Formula	Symmetry	System	Functional	Electronic DOS in a window of about ±0.2 eV centered on the Fermi energy [states/eV per atom]
NbIrCo2	No. 38	-2% [010] uniaxial strain	mBEEF	0.713